compound  case  method  result
initially clean Mo(100) surface with Cl at a coverage of 10.1 × 10¹⁴ cm⁻²  recoil ejection of Cl from the surface, individual trajectory of chlorine recoiling perpendicularly outward from the very top of the slab, initial kinetic energy 3.985 eV, 2 Cl–Mo bonds to the surface, 0 K, 0.79 nm² cell  r2SCAN molecular dynamics  magnetic moment from the spin density inside the Cl's atomic spheres at a simulation time of 13.12 fs 0.00 Bohr magnetons; magnetic moment from the spin density inside the Cl's atomic spheres at a simulation time of 24.69 fs 0.00 Bohr magnetons; magnetic moment from the spin density inside the Cl's atomic spheres at a simulation time of 41.26 fs 0.00 Bohr magnetons; magnetic moment from the spin density inside the Cl's atomic spheres at a simulation time of 57.94 fs 0.00 Bohr magnetons; magnetic moment from the spin density inside the Cl's atomic spheres at a simulation time of 81.78 fs 0.29 Bohr magnetons
chlorinated α-Al2O3(0001), with 5.1 terminal Cl and 5.1 bridging OH per nm²  recoil ejection of Cl from the surface, kick along the outward normal to the Cl atom, which has 1 Cl-Al bond to the surface and is outermost, 1.37 nm² cell at 0 K, one trajectory after a recoil of 6.463 eV  r2SCAN molecular dynamics  magnetic moment from the spin density inside the Cl's atomic spheres at a simulation time of 8.8 fs 0.00 Bohr magnetons; magnetic moment from the spin density inside the Cl's atomic spheres at a simulation time of 19.3 fs 0.00 Bohr magnetons; magnetic moment from the spin density inside the Cl's atomic spheres at a simulation time of 31.3 fs 0.00 Bohr magnetons; magnetic moment from the spin density inside the Cl's atomic spheres at a simulation time of 47.8 fs 0.34 Bohr magnetons; magnetic moment from the spin density inside the Cl's atomic spheres at a simulation time of 67.3 fs 0.44 Bohr magnetons